Calculated properties

Task: estimate the DFT-PBEsol result for a phosphorus atom occupying a sulfur lattice site (P_{S}) (site 1 of 2) in Cu2Al2S3Te (space group C2) (1 in 12) (remark: doubtful).
Answer: net spin moment of the cell 0.222 μB and largest spin moment on one atom 0.043 μB